We ran transition-state theory on optB88-vdW//r²SCAN+rVV10 (no better than guessing on published processes) on the initial uptake of bis(ethylcyclopentadienyl)ruthenium after the inhibitor bis(dimethylamino)dimethylsilane (100 Pa; a layer with a one-molecule gap in each cell wherever it stays, which leaves SiOCH with none) on bare Ru(0001) versus methylated amorphous SiO2 (a model of SiOCH), with 2.8 Si-CH3 and 1.4 OH per nm² (precursor at 10 Pa) (remark: r2SCAN+rVV10 missed its lab check on sticking probabilities; first steps on ideal surfaces, not a film's selectivity; one patch of a glass that a learned potential made; the slab may have a lower form; this approach missed its lab check on selectivity; uptake on Ru(0001) may be too high; uptake on SiOCH may be too high) and found that its log10 uptake rate on Ru(0001) minus log10 uptake rate on SiOCH at 250 °C is 14.7 and its log10 uptake rate on Ru(0001) minus log10 uptake rate on SiOCH at 350 °C is 12.3.